Computed values

1. In2HfSiO7 in Cm: PBEsol conduction-band effective mass 0.41 m_e
2. ordered Mg0.2Zn0.8S in Imm2: r2SCAN conduction-band effective mass 0.21 m_e
3. ordered Si1.5Ge1.5N4 in R-3m: PBEsol conduction-band effective mass 0.32 m_e
4. HfSiC2 in P3m1: GLLB-SC conduction-band effective mass 0.40 m_e
5. Na4SeO5 in P-1: PBE conduction-band effective mass 0.50 m_e
6. Na4InVO6 in Cm: PBEsol (remark: doubtful) conduction-band effective mass 0.99 m_e
7. Al2Cl3F3 in Fmmm: PBEsol conduction-band effective mass 0.37 m_e
8. ordered Mg0.75Zn0.25S in Cmmm: PBEsol conduction-band effective mass 0.27 m_e